DFT results

When Sr incorporated on the Ga sublattice in monoclinic Ga$_{2}$O$_{3}$ (charge +1, spin 1, on the Ga site with 6 O at a mean 2.00 Å, about Cs symmetry, nucleus: Ga with 4 O at 1.81 to 1.89 Å, 1.89 Å from the atom with the most spin, mean of 2 alike) is calculated with DFT-HSE06 (remark: a lower, rearranged state exists; the isotropic part lacks core polarization), the principal ⁶⁹Ga hyperfine value (smallest in size) is -29.3 MHz, the principal ⁶⁹Ga hyperfine value (middle in size) is -30.7 MHz and the principal ⁶⁹Ga hyperfine value (largest in size) is -31.7 MHz.

We ran DFT-HSE06 on W incorporated on the Ga sublattice in GaN (charge +2, spin 1/2, about Cs symmetry, nucleus: Ga with 4 N at 1.92 to 2.01 Å, 3.23 Å from the atom with the most spin) (remark: the isotropic part lacks core polarization) and found that its principal ⁶⁹Ga hyperfine value (smallest in size) is 125 MHz, its principal ⁶⁹Ga hyperfine value (middle in size) is 125 MHz and its principal ⁶⁹Ga hyperfine value (largest in size) is 146 MHz.

We ran DFT-HSE06 on Ta on Ga's site in zinc-blende GaAs (F-43m) (charge 0, spin 1, about Td symmetry, nucleus: Ga with 4 As at 2.45 Å, 8.03 Å from the atom with the most spin, mean of 12 alike) (remark: the isotropic part lacks core polarization) and found that its principal ⁶⁹Ga hyperfine value (smallest in size) is 2.75 MHz, its principal ⁶⁹Ga hyperfine value (middle in size) is 2.77 MHz and its principal ⁶⁹Ga hyperfine value (largest in size) is 3.14 MHz.

When the Si-H pair (Si$_\text{Ga}$–H$_\text{i}$) in GaP (charge +1, spin 1/2, about C3v symmetry, nucleus: Ga with 4 P at 2.34 to 2.35 Å, 2.34 Å from the atom with the most spin, mean of 3 alike) is calculated with DFT-HSE06 (remark: this charge is never the stable one; the isotropic part lacks core polarization), the principal ⁶⁹Ga hyperfine value (smallest in size) is -29.6 MHz, the principal ⁶⁹Ga hyperfine value (middle in size) is -30.1 MHz and the principal ⁶⁹Ga hyperfine value (largest in size) is -34.6 MHz.